Computed values

crystal & space group & system & method & remark & result \\
\hline
monoclinic W2MoS6 & No. 8 & -1.2% isotropic strain within the (001) plane & rVV10 & - & elastic strain energy 2.491 meV per atom; average in-plane stress (tensile positive) -1.853 GPa \\
monoclinic Sn2Ge2S3Se & No. 8 & -1% isotropic strain within the (001) plane & r2SCAN meta-GGA & doubtful: it relaxed to a cell whose proportions differ from the given one's by over 8% & elastic strain energy 0.722 meV per atom; average in-plane stress (tensile positive) -0.487 GPa \\
trigonal RbHgScF6 & No. 149 & -1.2% axial strain in the [11-20] direction & PET-OMat-S+D3(BJ) (machine-learned potential) & - & elastic strain energy 0.214 meV per atom; axial stress under uniaxial loading (tensile positive) -0.276 GPa \\
rhombohedral NiZrO3 & No. 148 & +1.5% isotropic strain within the (10-10) plane & rigid-ion Morse (force field) & - & elastic strain energy 4.281 meV per atom; average in-plane stress (tensile positive) 3.829 GPa \\
L12 NbIr3 & - & +2% axial strain in the [111] direction & PET-OMAD-S (machine-learned potential) & - & elastic strain energy 9.867 meV per atom; axial stress under uniaxial loading (tensile positive) 10.70 GPa \\
monoclinic NbP2 (niobium diphosphide) & No. 12 & +3.6% axial strain in the [010] direction & r2SCAN meta-GGA & - & elastic strain energy 14.20 meV per atom; axial stress under uniaxial loading (tensile positive) 7.576 GPa \\
monoclinic Zn2Sn2As3Sb & No. 5 & -1.6% isotropic strain within the (001) plane & DFT (PBEsol) & - & elastic strain energy 4.200 meV per atom; average in-plane stress (tensile positive) -1.616 GPa \\
orthorhombic Sn2OFBr & No. 67 & sheared by +5.4% between the [010] and [001] axes & mBEEF & - & elastic strain energy -3.226 meV per atom; shearing stress 0.368 GPa \\
trigonal In6P3AsSb2 & No. 156 & -0.5% axial strain in the [1-100] direction & r2SCAN meta-GGA & - & elastic strain energy 0.094 meV per atom; axial stress under uniaxial loading (tensile positive) -0.284 GPa \\
Cu2CdSnTe4 & I-42m & -0.8% uniaxial strain along [001] & r²SCAN+rVV10 & - & elastic strain energy 0.208 meV per atom; axial stress under uniaxial loading (tensile positive) -0.279 GPa \\
trigonal Al2B6N5P3 & No. 156 & -1.5% isotropic strain within the (0001) plane & GFN1-xTB (tight binding) & - & elastic strain energy 5.545 meV per atom; average in-plane stress (tensile positive) -6.143 GPa \\
triclinic LiC2HO2 & No. 2 & +3% [100] uniaxial strain, lateral dimensions fixed & PET-MAD-S 1.6 (machine-learned potential) & - & elastic strain energy 1.443 meV per atom; axial stress under uniaxial loading (tensile positive) 1.510 GPa \\
tetragonal Sn3GeO8 & No. 115 & +1% isotropic strain within the (110) plane & r²SCAN+D3(BJ)-ATM & - & elastic strain energy 1.652 meV per atom; average in-plane stress (tensile positive) 2.069 GPa \\
LiVCoAl & F-43m & +2.4% biaxial strain in the (001) plane, other dimensions held & DFT (PBEsol) & - & elastic strain energy 13.97 meV per atom; average in-plane stress (tensile positive) 7.600 GPa \\
SnGe3Si6 & Imm2 & -1.5% biaxial strain in the (100) plane & r2SCAN meta-GGA & - & elastic strain energy 6.002 meV per atom; average in-plane stress (tensile positive) -2.944 GPa \\
wurtzite cadmium(II) sulfide & - & +2% axial strain in the [0001] direction & DFT (PBEsol) & - & elastic strain energy 2.051 meV per atom; axial stress under uniaxial loading (tensile positive) 1.366 GPa \\